First-principles data

gold in Fm-3m, cubic, (111) CTB by DFT (r2SCAN) (remark: not checked against measurements) → fault energy 15.0 mJ/m², fault energy before relaxation 17.3 mJ/m²
fluorine incorporated in place of oxygen in an amorphous In-Zn-O network (In-to-Zn ratio of 1 to 1), at an O site originally bonded to Zn at 1.96 Å, In at 2.09 Å, In at 2.14 Å, Zn at 2.22 Å by DFT (r2SCAN) (remark: a learned potential made the glass; not checked against measurements; one site in one model) → reaction energy of filling the O vacancy (negative if favourable) (from ½F2, charge 0 when empty and +1 when filled, Fermi level at the conduction band minimum) -5.29 eV, reaction energy of filling the O vacancy (negative if favourable) (from ½F2, charge +2 when empty and +1 when filled, Fermi level at the conduction band minimum) -4.08 eV
gas-phase reaction Sc(iBu)Cl2 → ScCl2 + iBu by a collision-limit estimate on r2SCAN-D4//PBE0-D3(BJ) (remark: not checked against measurements) → log10 of an upper bound on the high-pressure rate constant in s⁻¹ (200 °C) -10.6, log10 of an upper bound on the high-pressure rate constant in s⁻¹ (300 °C) -5.3, log10 of an upper bound on the high-pressure rate constant in s⁻¹ (400 °C) -1.6
amorphous SiO2 with 4.1 OH groups/nm², surface O atom (bonded to H and Si, and to Hf of the adsorbate; 0.6 Å below the adsorbate-free surface's top heavy atom) beside the adsorbed product of the step O-H* + (O)2Hf(NEtMe)2* → (O)3Hf(NEtMe)* + HNEtMe (earlier: Hf(NEtMe)4 binds at O-H and loses NEtMe as HNEtMe, then the grafted group loses NEtMe as HNEtMe to another O-H), coverage 0.69 per nm² by r2SCAN ΔSCF on r2SCAN+rVV10 geometries (remark: its lab check passed, but had no case like this; one small patch, and a learned potential made the glass; the surface is metastable, as it has a lower form; the product may have lower forms) → core-level O 1s binding energy (from the vacuum level of the adsorbate-free surface, calibrated to one measured line) 539.30 eV, core-level O 1s binding-energy shift (relative to the substrate's own line) 1.10 eV, initial-state part of the O 1s shift (relative to the substrate's own line) 0.87 eV, final-state (screening) part of the O 1s shift (relative to the substrate's own line) 0.23 eV
rutile-phase TiO2 containing 1 Al and 1 Ta in place of Ti atoms per 8 formula units, lowest arrangement found, stress-free, space group Cm, the ideal rutile cell's axes a ≤ b by DFT (LDA) (remark: the same calculation in r2SCAN+rVV10 missed its lab check; the cell is polar, so this may be a frozen ferroelectric's response; undoped rutile TiO2 comes out much too soft) → soft-mode frequency along a 115 cm-1, soft-mode frequency along b 115 cm-1, soft-mode frequency along c 115 cm-1, soft-mode share of the ionic permittivity along a 0.31, soft-mode share of the ionic permittivity along b 0.31, soft-mode share of the ionic permittivity along c 0.10
NiI* → Ni* + I* on NiSi(111) (Ni/Si termination) by RPBE//rev-vdW-DF2 → activation barrier from the adsorbed reactant 0.46 eV
clean α-Al2O3(0001) slab, surface Al atom (bonded to 3 O, and to N of the adsorbate; 0.4 Å above the adsorbate-free surface's top heavy atom) beside intact adsorbed SiH2(NEt2)2, coverage 0.73 per nm² by r2SCAN+rVV10 (remark: partly dissociated, with a bond stretched by over 18%) → shortest bond length Al-O 1.70 Å, longest bond length Al-O 1.85 Å, bond length Al-N (to the adsorbate) 1.88 Å
*TaCl5 → *TaCl4 + *Cl on TaSi2(10-12) (Si-terminated) by harmonic transition-state theory on optB88-vdW//rev-vdW-DF2 (remark: the same calculation in rev-vdW-DF2 missed its lab check on barriers) → log10 of the forward rate constant in s⁻¹ (200 °C) 10.3, log10 of the forward rate constant in s⁻¹ (300 °C) 10.8, log10 of the forward rate constant in s⁻¹ (400 °C) 11.1, log10 of the backward rate constant in s⁻¹ (300 °C, per site at unit coverages) 6.8, log10 of the reaction probability per collision from the gas (300 °C) 0.0
aqueous Ge-O scission with HBr as the etching species (Ge(OH)3-OGe(OH)3 cluster for GeO2), 3 further explicit waters, etchant at 1 mol/L, its parts already together, associative path by LC-ωPBE-D3(BJ)/SMD//B3LYP-D4 (remark: this method missed its lab check; in ωB97M-V/SMD it lies below a neighboring minimum, so is no barrier from that side) → Gibbs energy of the second transition state relative to the separated reactants (H transfer, 25 °C) 23.6 kJ/mol
Co(cyclo[CCHCHCHCH])(CO)2 adsorbed on Co/Si-terminated CoSi(100) by RPBE//rev-vdW-DF2 (remark: the same calculation in rev-vdW-DF2 missed its lab check; some starts fell apart, so it may be short-lived) → formation energy (against Co(s), CH4(g), H2O(g) and H2(g)) 9.65 eV
bare (10-10)-oriented β-Si3N4 surface, surface N atom (bonded to 3 Si; 2.0 Å below the adsorbate-free surface's top heavy atom; N-Si 1.74 to 1.77 Å) beside reacted HfCl4 (split into Cl2Hf (on N and Si) and 2 × Cl (on Si)), coverage 0.76 per nm² by HSE06 ΔSCF on r2SCAN+rVV10 geometries (remark: its lab check passed, but had no case like this; other products may be lower) → core-level N 1s binding energy (from the vacuum level of the adsorbate-free surface, calibrated to one measured line) 402.74 eV, core-level N 1s binding-energy shift (relative to the substrate's own line) -0.84 eV
polar orthorhombic (Pca21) ZrO2, (001) film at -3% biaxial strain, single domain, axis 1 the long one and 3 along the polarization as counted from fluorite by DFT (LDA) (remark: not checked against measurements; functionals disagree widely) → piezoelectric constant e33 -0.85 C/m²